Simulation summary

We ran DFT-r2SCAN on La₂Ni₄AuSb₃ (space group #115) and found that its crystal density is 9.03 g/cm3.